| crystal | symmetry | system | functional | reflectance R at λ = 589 nm [%] | 589 nm refractive index | k at 589 nm | 193 nm refractive index | k at 193 nm |
|---|---|---|---|---|---|---|---|---|
| ordered CuIn0.5Al0.5Se2 | No. 39 | - | DFT-PBEsol | 26.95 | 2.861 | 0.871 | 1.861 | 2.244 |
| In3Sc4N7 | No. 139 | at 6 gigapascals | DFT-HSE06 | 24.47 | 2.958 | 0.024 | 2.691 | 1.864 |
| Ga4NP3 | No. 156 | - | DFT-r2SCAN | 27.51 | 3.196 | 0.178 | 1.874 | 2.775 |
| ordered Zn0.5Hg0.5S0.25Se0.75 | No. 113 | - | WC | 28.68 | 3.036 | 0.859 | 1.994 | 1.643 |